Computed values

Within DFT-r2SCAN, ZrNb5C4 (11-2) (C2/m) is found to have a surface energy σ of 2.08 J m-2.

Within DFT-r2SCAN, 1:2 ordered perovskite barium magnesium niobate (11-20) is found to have a surface energy σ of 1.18 J m-2.

Within DFT-r2SCAN, rock-salt thorium monocarbide (100) (Fm-3m) is found to have a surface energy σ of 0.88 J m-2.

Tb2NiRh2 (011) (Cmce) (nonmagnetic calculation) was studied in DFT-r2SCAN, where its surface energy σ equals 1.55 J m-2.

Within DFT-PBEsol, the (111) surface of KPbVO4 (Pnma) is found to have a surface energy σ of 0.33 J m-2.

BaMgO2 (150) (Cmcm) was studied in DFT-r2SCAN, where its surface energy σ equals 0.82 J m-2.

The (103) surface of Nb2Sn (I4/mmm) was studied in DFT-r2SCAN, where its surface energy σ equals 1.79 J m-2.

Within r²SCAN+rVV10, scheelite-type LiBiF4 (101) is found to have a surface energy σ of 0.55 J m-2.

The (231) surface of TaReSi (Ima2) was studied in DFT-r2SCAN, where its surface energy σ equals 2.26 J m-2.

Within DFT-r2SCAN, trigonal rubidium hexafluorogermanate (0001) is found to have a surface energy σ of 0.15 J m-2.

The (01-15) surface of Nb7Rh6 (R-3m) was studied in DFT-r2SCAN, where its surface energy σ equals 2.54 J m-2.

Within r²SCAN+rVV10, the (12-35) surface of Hg2In2S (R-3m) is found to have a surface energy σ of 0.51 J m-2.